| Compound | Space group | System | Functional | Result |
|---|---|---|---|---|
| chalcopyrite CuBSe2 | I-42d | -4.5% uniaxial strain along [001], other dimensions held | PBEsol+D3 | E<sub>strain</sub> 14.29 meV per atom; axial stress under uniaxial loading (tensile positive) -6.630 GPa |
| Ge<sub>3</sub>Lu<sub>4</sub>O<sub>14</sub>Si | R-3m, #166 | - | r²SCAN | static dielectric constant ε<sub>0</sub> 19 |